When Sc2BiSe (space group R-3m) is calculated with DFT-r2SCAN, the Sc 3d partial density of states at the Fermi level per eV per Sc atom is 0.87, the Bi 6s partial density of states at the Fermi level per eV per Bi atom is 0.006, the Bi 6p partial density of states at the Fermi level per eV per Bi atom is 0.12 and the Se 4p partial density of states at the Fermi level per eV per Se atom is 0.050.
We ran DFT-r2SCAN on Rh2AsO6 (space group Pnnm) and found that its Rh 4d partial density of states at the Fermi level per eV per Rh atom is 0.99, its As 4s partial density of states at the Fermi level per eV per As atom is 0.013, its As 4p partial density of states at the Fermi level per eV per As atom is 0.016 and its O 2p partial density of states at the Fermi level per eV per O atom is 0.28.
We ran DFT-r2SCAN on Sc2Mg2Ag (space group I4/mmm) and found that its Sc 3d partial density of states at the Fermi level per eV per Sc atom is 1.21 and its Ag 4d partial density of states at the Fermi level per eV per Ag atom is 0.083.
When TaCo2Rh (space group P4/mmm) is calculated with DFT-r2SCAN, the Ta 5d partial density of states at the Fermi level per eV per Ta atom is 0.17, the Co 3d partial density of states at the Fermi level per eV per Co atom is 1.01 and the Rh 4d partial density of states at the Fermi level per eV per Rh atom is 0.28.
We ran r2SCAN+rVV10 on CsCl-type europium selenide and found that its Eu 5d partial density of states at the Fermi level per eV per Eu atom is 0.071, its Eu 4f partial density of states at the Fermi level per eV per Eu atom is 0.35 and its Se 4p partial density of states at the Fermi level per eV per Se atom is 0.046.
We ran DFT-r2SCAN on CaYPtCu (space group F-43m) and found that its Ca 3d partial density of states at the Fermi level per eV per Ca atom is 0.40, its Y 4d partial density of states at the Fermi level per eV per Y atom is 0.94, its Pt 5d partial density of states at the Fermi level per eV per Pt atom is 0.16 and its Cu 3d partial density of states at the Fermi level per eV per Cu atom is 0.089.
When MgRh2P2 (space group I4/mmm) is calculated with DFT-r2SCAN, the Rh 4d partial density of states at the Fermi level per eV per Rh atom is 0.37 and the P 3p partial density of states at the Fermi level per eV per P atom is 0.17.
We ran DFT-r2SCAN on Ba2Ga3Si2 (space group C2/m) and found that its Ba 5d partial density of states at the Fermi level per eV per Ba atom is 0.52, its Ga 4s partial density of states at the Fermi level per eV per Ga atom is 0.059, its Ga 4p partial density of states at the Fermi level per eV per Ga atom is 0.34 and its Si 3p partial density of states at the Fermi level per eV per Si atom is 0.23.